Calculated properties

According to DFT (r2SCAN), CsAcSeS (P2/m) has a total (electronic + ionic) dielectric constant of 11.6.
According to DFT (PBEsol), BaCu₂O₂ (I4₁/amd) (shear strain of +4.5% between the [001] and [100] directions) (remark: doubtful) has a total (electronic + ionic) dielectric constant of 16.3.